First-principles data

With PW91, we obtain for La2CdGeO6 [P4/mmm] (remark: doubtful) a DOS near E_F (about ±0.2 eV) of 0.074 states/eV per atom.
With r²SCAN, we obtain for stannite Cu2MnSe4Sn [I-42m] (applied [001]–[100] shear of +1.8%) a DOS near E_F (about ±0.2 eV) of 0.099 states/eV per atom, a degree of spin polarisation around E_F of 10.91 % and a largest local magnetic moment (spin contribution) of 4.159 μ_B.
Calculations on KAlSTe [Pmm2] (at 4.5 GPa) with PBE+D4 yield a DOS near E_F (about ±0.2 eV) of 0.055 states/eV per atom.
With GGA-PBEsol, we obtain for MoP4Ta2V [Pm] a DOS near E_F (about ±0.2 eV) of 0.390 states/eV per atom.